DFT results

clean (0001) face of Al2O3 in the alpha phase, surface Al atom (bonded to 3 O, and to I of the adsorbate; 0.5 Å above the adsorbate-free surface's top heavy atom) beside reacted HfI4 (split into HfI3 (on Al and O) and I (on Al)), 0.73 nm⁻² coverage by HSE06 ΔSCF on r²SCAN+rVV10 geometries (remark: its lab check passed, but had no case like this; its calibration, in a metal, may not carry over; other products may be lower) → Al 2p3/2 binding energy (referenced to the vacuum level of the adsorbate-free surface, calibrated to one measured line) 77.71 eV